Q: What does LDA give for Cd3ZnS3Se in R3m?
A: The bulk modulus is 67 GPa.

Q: What does rVV10 give for BiSb3STe5 in Pm?
A: The bulk modulus is 31 GPa.

Q: What does r²SCAN give for TiSi3O8 in Pmmm?
A: The bulk modulus is 283 GPa.

Task: estimate the GGA-PBEsol result for Sc2CuPdAl2 in C2/m.
Answer: bulk modulus 116 GPa

Task: estimate the MACE-MPA-0 (machine-learned potential) result for In4GaAs4P in Imm2.
Answer: bulk modulus 56 GPa

Q: What does GGA-PBEsol give for BaAgSbSe3 in P21/m?
A: The bulk modulus is 40 GPa.

Q: What does PET-MAD-S 1.6 (machine-learned potential) give for InGaAl4Sb6 in P3m1?
A: The bulk modulus is 50 GPa.

Q: What does PET-OMAD-S (machine-learned potential) give for B33 HfPt in Cmcm?
A: The bulk modulus is 181 GPa.